Calculations on Rh3Zn4 in R-3 with r2SCAN meta-GGA yield a formation energy of -0.5 eV per atom.